DFT-r2SCAN run on Rb2KZrOF5 in I4mm finished: lowest optical phonon at the zone centre (negative if imaginary) = -70.66 cm⁻¹, mean electronic relative permittivity = 2.164, long-wavelength refractive index (mean over directions) = 1.471, birefringence (extraordinary less ordinary index) = 0.047
DFT-PBEsol run on LaAuOS in Cmme finished: volume = 18.8 Å³/atom
vdW-DF-cx run on Ti6CSb in R-3 finished: volume = 16.0 Å³/atom
LMBJ run on Au2InAlS2Se2 in C2, (010) biaxial strain, ε∥ = -3%, ε⊥ = 0 finished: computed band gap = 2.27 eV